First-principles data

[GGA-PBEsol] KNbO3 in P4mm: ΔE relative to Amm2 = 1.15 meV/atom
[rSCAN] ordered PbS0.5Se0.5 in R-3m (remark: doubtful: it includes the strain energy of another functional's geometry): ΔE relative to Amm2 = -46.10 meV/atom
[GGA-PBE] Sr2ZrTiO6 in I4/m: ΔE relative to Amm2 = -19.02 meV/atom
[GGA-PBE] NaLaZr2O6 in Cm (remark: doubtful: it includes the strain energy of another functional's geometry): ΔE relative to Amm2 = 0.20 meV/atom